[HSE06] CsAg(NO₃)₂ (No. 12): theoretical direct band gap = 4.49 eV
[HSE06] marcasite-type RuAs2 (Pnnm): theoretical direct band gap = 1.57 eV